Simulation summary

When a Ga atom (bonded to 4 O; 3.21 Å from the defect) at an O vacancy holding two H (charge +2; as one H on metal and a hydroxyl; the missing O was bonded to 2 In and 1 Ga; nearest metals Ga at 1.7 Å, In at 2.0 Å, In at 2.3 Å, In at 3.6 Å and Zn at 4.6 Å) in a-InGaZnO4 at a low density of 4.75 g/cm³ is calculated with HSE06 on r2SCAN geometries (remark: such values missed their lab check; a learned potential made the glass), the C_Q(⁷¹Ga) is 9.7 MHz.